First-principles data

| Compound | Symmetry | Functional | Result |
|---|---|---|---|
| monoclinic BiScO4 | P2/c | r2SCAN+SOC | valence spin splitting 0.00 meV; valence spin splitting coefficient α 0.00 eV Å; conduction spin splitting 0.00 meV; conduction spin splitting coefficient α 0.00 eV Å |
| hexagonal Sr2Sn3O8 | P63mc | r²SCAN | nearest neighbours (Sn–O) 2.05 Å; nearest neighbours (Sr–O) 2.32 Å |
| hexagonal Pt2Zn4GaAl | P-6m2 | r²SCAN | wavelength (dip in reflectance) 690 nm; reflectance (dip in reflectance) 46 % |
| tetragonal CsCeF6 | P42/m | r2SCAN+SOC | magnetic anisotropy constant -0.0026 MJ/m³; magnetic anisotropy energy -0.0014 meV per magnetic atom; spin magnetisation 0.07 T |
| Rh2S3 | Pbcn | r²SCAN | distance to the next valence band 0.11 eV |
| BaAgScSe2S | Cmcm | r²SCAN | calculated least direct gap 1.55 eV |
| KAgMnBr5 | C2/c | r2SCAN+U+rVV10 | states at the Fermi level per eV per atom of its element (Ag 4d) 0.16; states at the Fermi level per eV per atom of its element (Mn 3d) 0.059; states at the Fermi level per eV per atom of its element (Br 4p) 0.13 |
| tetragonal Y4Rh3Ga16 | P4/mmm | r²SCAN | unscreened plasma energy of free electrons 2.97 eV; least unscreened plasma energy over polarisations 2.09 eV; lowest plasmon 14.69 eV; plasmonic quality −ε1/ε2 at 633 nm 0.00; sunlight absorbed by an opaque piece 41 %; daylight through a 10 nm film 16 % |
| monoclinic La2YScTe4 | P2/m | r2SCAN+rVV10 | field gradient Vzz (Y) 0.18 ×10²¹ V/m²; field gradient's asymmetry (Y) 0.64; field gradient Vzz (Sc) -0.20 ×10²¹ V/m²; field gradient's asymmetry (Sc) 0.12; quadrupole coupling size (Sc) 1.05 MHz; highest NQR line (Sc) 0.226 MHz |
| monoclinic Li2InSbS4 | P2/m | r²SCAN | electron mass (at 10° from [10−1]) 0.42 m_e; electron mass (along b) 0.50 m_e; electron mass (at 10° from [101]) 0.68 m_e |
| tetragonal Ba2Pt4SnBi3 | P-4m2 | r2SCAN+rVV10 | interband ε2 (3 eV) 8.8; interband ε2 (5 eV) 8.2 |
| hexagonal Zr4InBiN2 | P-6m2 | r²SCAN | interband ε2 (0.5 eV) 64; interband ε2 (0.75 eV) 37; interband ε2 (1 eV) 30; interband ε2 (1.25 eV) 26; interband ε2 (1.5 eV) 24; interband ε2 (2 eV) 26 |